Calculated properties

We ran DFT (PBE) on rhombohedral TaWC2 (space group R-3m, no. 166) (+3.6% uniaxial strain along [0001]) and found that its density of states within about 0.2 eV of the Fermi level is 0.387 states/eV per atom, its mean Fermi velocity is 7.543 10⁵ m/s, its energy relative to the unstrained cell is 17.84 meV/atom and its uniaxial stress, positive in tension is 14.35 GPa.
When ScInAlN3 (space group P3m1) (-1% biaxial strain in the (0001) plane) is calculated with DFT (PBEsol), the energy relative to the unstrained cell is 3.553 meV/atom and the mean in-plane stress, positive in tension is -5.142 GPa.
When tetragonal HfZrCrN3 (space group I4mm, no. 107) is calculated with DFT (PBEsol), the formation energy is -1.48 eV per atom.
We ran PBE+D3 on orthorhombic Al5NP4 (space group Imm2, no. 44) (+0.8% uniaxial strain along [010]) and found that its volume is 18.3 Å³ per atom.
We ran WC on CoGa2 (space group P4/mmm) and found that its density of states within about 0.2 eV of the Fermi level is 0.454 states/eV per atom and its mean Fermi velocity is 5.007 10⁵ m/s.
When trigonal TiMo3S7Se (space group P3m1, no. 156) is calculated with PBE+D3(BJ), the formation energy is -1.02 eV per atom.
We ran DFT (PBEsol) on monoclinic Te (space group C2/m, no. 12) (at 4 GPa) and found that its density is 7.769 g/cm³, its mean distance to the nearest neighbour is 3.081 Å and its shortest distance from Te to another atom is 3.081 Å. As measured, Te (hexagonal-rhombohedral, P3121) at ambient pressure has a density of 6.24 g/cm³ (293 K).
When cubic PbCaHfZrO6 (space group F-43m, no. 216) is calculated with DFT (PBEsol), the lowest optical phonon at the zone centre (negative if imaginary) is -213.1 cm⁻¹.